Cd6S5Te (space group R3), at 6 GPa by MGGAC -> computed energy gap 2.2 eV
Sc$_2$InTe (space group R-3m, no. 166) by MN15-L -> density of electronic states g(E) within roughly 0.2 eV on either side of the Fermi level 0.442 states/eV per atom, avg. Fermi velocity v$_F$ 4.727 10⁵ m/s